Computed values

sodium actinium cadmium oxide (NaAcCd₂O₄) in I4/mmm, no. 139 was studied in r2SCAN, where its mean Bader basin volume (Na) equals 7.7 Å³, its mean Bader basin volume (Cd) equals 15.6 Å³, its mean Bader basin volume (Ac) equals 20.2 Å³ and its mean Bader basin volume (O) equals 14.5 Å³.